First-principles data

TiMn2O6 (space group P-31m) | SevenNet-0 (machine-learned potential) (remark: not the ground state) | bulk modulus B0: 234 GPa
Ga₇P₃As₃Sb (space group R3m) | GGA-PBEsol | bulk modulus B0: 71 GPa